Relaxed structures from a DFT study of GaSb (F-43m); under a constant hydrostatic tension of 2 GPa, in shear on (111) along [11-2]

They can include metastable forms, forms that only their symmetry keeps from distorting, and reference structures, such as a clean host or a free molecule. Many lattices were held, and may come from another functional.

The crystal (GaSb), relaxed in r2SCAN with the lattice free, under a hydrostatic tension of 2 GPa:
{"group": "F-43m", "cell": {"a": 6.221}, "sites": [["Ga", "4a", 0, 0, 0], ["Sb", "4c", 0.25, 0.25, 0.25]]}

The crystal (GaSb), relaxed in r2SCAN with its shear strain held at 1.4% and its other strains free, under a hydrostatic tension of 2 GPa:
{"group": "Cm", "cell": {"a": 7.586, "b": 4.406, "c": 4.426, "beta": 125.52}, "sites": [["Ga", "2a", 0.4997, 0.5, 0.9994], ["Sb", "2a", 0.2503, 0.5, 0.2505]]}

The crystal (GaSb), relaxed in r2SCAN with its shear strain held at 3.5% and its other strains free, under a hydrostatic tension of 2 GPa:
{"group": "Cm", "cell": {"a": 7.537, "b": 4.416, "c": 4.467, "beta": 125.94}, "sites": [["Ga", "2a", 0.4993, 0.5, 0.9986], ["Sb", "2a", 0.2507, 0.5, 0.2514]]}

The crystal (GaSb), relaxed in r2SCAN with its shear strain held at 7% and its other strains free, under a hydrostatic tension of 2 GPa:
{"group": "Cm", "cell": {"a": 7.467, "b": 4.435, "c": 4.537, "beta": 126.78}, "sites": [["Ga", "2a", 0.4985, 0.5, 0.9977], ["Sb", "2a", 0.2515, 0.5, 0.2523]]}

The crystal (GaSb), relaxed in r2SCAN with its shear strain held at 10.5% and its other strains free, under a hydrostatic tension of 2 GPa:
{"group": "Cm", "cell": {"a": 7.406, "b": 4.455, "c": 4.608, "beta": 127.7}, "sites": [["Ga", "2a", 0.4977, 0.5, 0.9967], ["Sb", "2a", 0.2523, 0.5, 0.2533]]}

The crystal (GaSb), relaxed in r2SCAN with its shear strain held at 14% and its other strains free, under a hydrostatic tension of 2 GPa:
{"group": "Cm", "cell": {"a": 7.356, "b": 4.475, "c": 4.681, "beta": 128.71}, "sites": [["Ga", "2a", 0.4968, 0.5, 0.9959], ["Sb", "2a", 0.2532, 0.5, 0.2541]]}

The crystal (GaSb), relaxed in r2SCAN with its shear strain held at 17.5% and its other strains free, under a hydrostatic tension of 2 GPa:
{"group": "Cm", "cell": {"a": 7.311, "b": 4.495, "c": 4.753, "beta": 129.78}, "sites": [["Ga", "2a", 0.4957, 0.5, 0.9949], ["Sb", "2a", 0.2543, 0.5, 0.2551]]}

The crystal (GaSb), relaxed in r2SCAN with its shear strain held at 21% and its other strains free, under a hydrostatic tension of 2 GPa:
{"group": "Cm", "cell": {"a": 7.272, "b": 4.515, "c": 4.825, "beta": 130.9}, "sites": [["Ga", "2a", 0.4945, 0.5, 0.9939], ["Sb", "2a", 0.2555, 0.5, 0.2561]]}

The crystal (GaSb), relaxed in r2SCAN with its shear strain held at 24.5% and its other strains free, under a hydrostatic tension of 2 GPa:
{"group": "Cm", "cell": {"a": 7.236, "b": 4.535, "c": 4.895, "beta": 132.04}, "sites": [["Ga", "2a", 0.4931, 0.5, 0.9925], ["Sb", "2a", 0.2569, 0.5, 0.2575]]}

The crystal (GaSb), relaxed in r2SCAN with its shear strain held at 28% and its other strains free, under a hydrostatic tension of 2 GPa:
{"group": "Cm", "cell": {"a": 7.204, "b": 4.556, "c": 4.963, "beta": 133.23}, "sites": [["Ga", "2a", 0.4914, 0.5, 0.991], ["Sb", "2a", 0.2586, 0.5, 0.259]]}

The crystal (GaSb), relaxed in r2SCAN with its shear strain held at 42% and its other strains free, under a hydrostatic tension of 2 GPa:
{"group": "Cm", "cell": {"a": 7.02, "b": 4.622, "c": 4.751, "beta": 131.87}, "sites": [["Ga", "2a", 0.001, 0, 0.0192], ["Sb", "2a", 0.499, 0, 0.7308]]}

The crystal (GaSb), relaxed in r2SCAN with its shear strain held at 45.5% and its other strains free, under a hydrostatic tension of 2 GPa:
{"group": "Cm", "cell": {"a": 6.972, "b": 4.628, "c": 4.634, "beta": 130.57}, "sites": [["Ga", "2a", 0.0014, 0, 0.0232], ["Sb", "2a", 0.4986, 0, 0.7268]]}

The crystal (GaSb), relaxed in r2SCAN with its shear strain held at 35% and its other strains free, under a hydrostatic tension of 2 GPa:
{"group": "Cm", "cell": {"a": 7.135, "b": 4.587, "c": 5.002, "beta": 134.39}, "sites": [["Ga", "2a", 0.0001, 0, 0.0131], ["Sb", "2a", 0.4999, 0, 0.7369]]}

The crystal (GaSb), relaxed in r2SCAN with its shear strain held at 31.5% and its other strains free, under a hydrostatic tension of 2 GPa:
{"group": "Cm", "cell": {"a": 7.173, "b": 4.574, "c": 5.03, "beta": 134.4}, "sites": [["Ga", "2a", 0.4894, 0.5, 0.9892], ["Sb", "2a", 0.2606, 0.5, 0.2608]]}

The crystal (GaSb), relaxed in r2SCAN with its shear strain held at 38.5% and its other strains free, under a hydrostatic tension of 2 GPa:
{"group": "Cm", "cell": {"a": 7.073, "b": 4.608, "c": 4.873, "beta": 133.15}, "sites": [["Ga", "2a", 0.0005, 0, 0.0158], ["Sb", "2a", 0.4995, 0, 0.7342]]}

The crystal (GaSb), relaxed in PBEsol with the lattice free, under a hydrostatic tension of 2 GPa:
{"group": "F-43m", "cell": {"a": 6.2}, "sites": [["Ga", "4a", 0, 0, 0], ["Sb", "4d", 0.25, 0.25, 0.75]]}

The crystal (GaSb), relaxed in PBEsol with its shear strain held at 1.4% and its other strains free, under a hydrostatic tension of 2 GPa:
{"group": "Cm", "cell": {"a": 7.56, "b": 4.39, "c": 4.412, "beta": 125.49}, "sites": [["Ga", "2a", 0.4996, 0.5, 0.9992], ["Sb", "2a", 0.2504, 0.5, 0.2508]]}

The crystal (GaSb), relaxed in PBEsol with its shear strain held at 3.5% and its other strains free, under a hydrostatic tension of 2 GPa:
{"group": "Cm", "cell": {"a": 7.512, "b": 4.402, "c": 4.452, "beta": 125.95}, "sites": [["Ga", "2a", 0.4993, 0.5, 0.9986], ["Sb", "2a", 0.2507, 0.5, 0.2514]]}

The crystal (GaSb), relaxed in PBEsol with its shear strain held at 7% and its other strains free, under a hydrostatic tension of 2 GPa:
{"group": "Cm", "cell": {"a": 7.442, "b": 4.422, "c": 4.521, "beta": 126.79}, "sites": [["Ga", "2a", 0.4984, 0.5, 0.9975], ["Sb", "2a", 0.2516, 0.5, 0.2525]]}

The crystal (GaSb), relaxed in PBEsol with its shear strain held at 10.5% and its other strains free, under a hydrostatic tension of 2 GPa:
{"group": "Cm", "cell": {"a": 7.38, "b": 4.442, "c": 4.592, "beta": 127.72}, "sites": [["Ga", "2a", 0.4975, 0.5, 0.9965], ["Sb", "2a", 0.2525, 0.5, 0.2535]]}

The crystal (GaSb), relaxed in PBEsol with its shear strain held at 14% and its other strains free, under a hydrostatic tension of 2 GPa:
{"group": "Cm", "cell": {"a": 7.327, "b": 4.463, "c": 4.663, "beta": 128.73}, "sites": [["Ga", "2a", 0.4965, 0.5, 0.9955], ["Sb", "2a", 0.2535, 0.5, 0.2545]]}

The crystal (GaSb), relaxed in PBEsol with its shear strain held at 17.5% and its other strains free, under a hydrostatic tension of 2 GPa:
{"group": "Cm", "cell": {"a": 7.278, "b": 4.485, "c": 4.732, "beta": 129.8}, "sites": [["Ga", "2a", 0.4954, 0.5, 0.9944], ["Sb", "2a", 0.2546, 0.5, 0.2556]]}

The crystal (GaSb), relaxed in PBEsol with its shear strain held at 21% and its other strains free, under a hydrostatic tension of 2 GPa:
{"group": "Cm", "cell": {"a": 7.231, "b": 4.507, "c": 4.799, "beta": 130.92}, "sites": [["Ga", "2a", 0.4941, 0.5, 0.9932], ["Sb", "2a", 0.2559, 0.5, 0.2568]]}

The crystal (GaSb), relaxed in PBEsol with its shear strain held at 24.5% and its other strains free, under a hydrostatic tension of 2 GPa:
{"group": "Cm", "cell": {"a": 7.188, "b": 4.528, "c": 4.864, "beta": 132.08}, "sites": [["Ga", "2a", 0.4924, 0.5, 0.9916], ["Sb", "2a", 0.2576, 0.5, 0.2584]]}

The crystal (GaSb), relaxed in PBEsol with its shear strain held at 31.5% and its other strains free, under a hydrostatic tension of 2 GPa:
{"group": "Cm", "cell": {"a": 7.115, "b": 4.565, "c": 4.993, "beta": 134.47}, "sites": [["Ga", "2a", 0.4882, 0.5, 0.988], ["Sb", "2a", 0.2618, 0.5, 0.262]]}

The crystal (GaSb), relaxed in PBEsol with its shear strain held at 35% and its other strains free, under a hydrostatic tension of 2 GPa:
{"group": "Cm", "cell": {"a": 7.059, "b": 4.587, "c": 4.944, "beta": 134.31}, "sites": [["Ga", "2a", 0.0002, 0, 0.0144], ["Sb", "2a", 0.4998, 0, 0.7356]]}

The crystal (GaSb), relaxed in PBEsol with its shear strain held at 28% and its other strains free, under a hydrostatic tension of 2 GPa:
{"group": "Cm", "cell": {"a": 7.151, "b": 4.545, "c": 4.93, "beta": 133.26}, "sites": [["Ga", "2a", 0.4904, 0.5, 0.9899], ["Sb", "2a", 0.2596, 0.5, 0.2601]]}

The crystal (GaSb), relaxed in RPBE with the lattice free, under a hydrostatic tension of 2 GPa:
{"group": "F-43m", "cell": {"a": 6.406}, "sites": [["Ga", "4a", 0, 0, 0], ["Sb", "4c", 0.25, 0.25, 0.25]]}

The crystal (GaSb), relaxed in RPBE with its shear strain held at 1.4% and its other strains free, under a hydrostatic tension of 2 GPa:
{"group": "Cm", "cell": {"a": 7.81, "b": 4.536, "c": 4.557, "beta": 125.53}, "sites": [["Ga", "2a", 0.4998, 0.5, 0.9995], ["Sb", "2a", 0.2502, 0.5, 0.2505]]}

The crystal (GaSb), relaxed in RPBE with its shear strain held at 3.5% and its other strains free, under a hydrostatic tension of 2 GPa:
{"group": "Cm", "cell": {"a": 7.763, "b": 4.544, "c": 4.6, "beta": 125.96}, "sites": [["Ga", "2a", 0.4993, 0.5, 0.9989], ["Sb", "2a", 0.2507, 0.5, 0.2511]]}

The crystal (GaSb), relaxed in RPBE with its shear strain held at 7% and its other strains free, under a hydrostatic tension of 2 GPa:
{"group": "Cm", "cell": {"a": 7.692, "b": 4.565, "c": 4.674, "beta": 126.75}, "sites": [["Ga", "2a", 0.4987, 0.5, 0.9979], ["Sb", "2a", 0.2513, 0.5, 0.2521]]}

The crystal (GaSb), relaxed in RPBE with its shear strain held at 10.5% and its other strains free, under a hydrostatic tension of 2 GPa:
{"group": "Cm", "cell": {"a": 7.631, "b": 4.583, "c": 4.749, "beta": 127.66}, "sites": [["Ga", "2a", 0.4979, 0.5, 0.997], ["Sb", "2a", 0.2521, 0.5, 0.253]]}

The crystal (GaSb), relaxed in RPBE with its shear strain held at 14% and its other strains free, under a hydrostatic tension of 2 GPa:
{"group": "Cm", "cell": {"a": 7.579, "b": 4.602, "c": 4.824, "beta": 128.66}, "sites": [["Ga", "2a", 0.497, 0.5, 0.9961], ["Sb", "2a", 0.253, 0.5, 0.2539]]}

The crystal (GaSb), relaxed in RPBE with its shear strain held at 17.5% and its other strains free, under a hydrostatic tension of 2 GPa:
{"group": "Cm", "cell": {"a": 7.534, "b": 4.621, "c": 4.9, "beta": 129.72}, "sites": [["Ga", "2a", 0.496, 0.5, 0.9953], ["Sb", "2a", 0.254, 0.5, 0.2547]]}

The crystal (GaSb), relaxed in RPBE with its shear strain held at 21% and its other strains free, under a hydrostatic tension of 2 GPa:
{"group": "Cm", "cell": {"a": 7.499, "b": 4.641, "c": 4.977, "beta": 130.82}, "sites": [["Ga", "2a", 0.4949, 0.5, 0.9942], ["Sb", "2a", 0.2551, 0.5, 0.2557]]}

The crystal (GaSb), relaxed in RPBE with its shear strain held at 24.5% and its other strains free, under a hydrostatic tension of 2 GPa:
{"group": "Cm", "cell": {"a": 7.47, "b": 4.661, "c": 5.054, "beta": 131.96}, "sites": [["Ga", "2a", 0.4936, 0.5, 0.9931], ["Sb", "2a", 0.2564, 0.5, 0.2569]]}

The crystal (GaSb), relaxed in RPBE with its shear strain held at 28% and its other strains free, under a hydrostatic tension of 2 GPa:
{"group": "Cm", "cell": {"a": 7.443, "b": 4.68, "c": 5.128, "beta": 133.14}, "sites": [["Ga", "2a", 0.4921, 0.5, 0.9917], ["Sb", "2a", 0.2579, 0.5, 0.2583]]}

The crystal (GaSb), relaxed in RPBE with its shear strain held at 31.5% and its other strains free, under a hydrostatic tension of 2 GPa:
{"group": "Cm", "cell": {"a": 7.415, "b": 4.7, "c": 5.197, "beta": 134.36}, "sites": [["Ga", "2a", 0.4903, 0.5, 0.9902], ["Sb", "2a", 0.2597, 0.5, 0.2598]]}

The crystal (GaSb), relaxed in RPBE with its shear strain held at 38.5% and its other strains free, under a hydrostatic tension of 2 GPa:
{"group": "Cm", "cell": {"a": 7.3, "b": 4.732, "c": 5.036, "beta": 133.12}, "sites": [["Ga", "2a", 0.0006, 0, 0.015], ["Sb", "2a", 0.4994, 0, 0.735]]}

The crystal (GaSb), relaxed in RPBE with its shear strain held at 42% and its other strains free, under a hydrostatic tension of 2 GPa:
{"group": "Cm", "cell": {"a": 7.236, "b": 4.745, "c": 4.906, "beta": 131.81}, "sites": [["Ga", "2a", 0.0011, 0, 0.0183], ["Sb", "2a", 0.4989, 0, 0.7317]]}

The crystal (GaSb), relaxed in RPBE with its shear strain held at 35% and its other strains free, under a hydrostatic tension of 2 GPa:
{"group": "Cm", "cell": {"a": 7.368, "b": 4.716, "c": 5.169, "beta": 134.41}, "sites": [["Ga", "2a", 0.0002, 0, 0.0122], ["Sb", "2a", 0.4998, 0, 0.7378]]}
